Calculated properties

Calculations on AlCoO3 [R3c] with HSE06 yield a bulk modulus K at the HSE06 level of 269 GPa, a modulus of rigidity from HSE06 of 171 GPa and an E (HSE06) of 424 GPa. Calculations on PdNa2C2 [P-3m1] with HSE06 yield a bulk modulus K at the HSE06 level of 46 GPa, a modulus of rigidity from HSE06 of 21 GPa and an E (HSE06) of 55 GPa. With HSE06, we obtain for PbGe2O6 [P-31m] a bulk modulus K at the HSE06 level of 202 GPa, a modulus of rigidity from HSE06 of 102 GPa and an E (HSE06) of 262 GPa. With HSE06, we obtain for cubic double perovskite AlSr2SbO6 a bulk modulus K at the HSE06 level of 177 GPa, a modulus of rigidity from HSE06 of 116 GPa and an E (HSE06) of 285 GPa.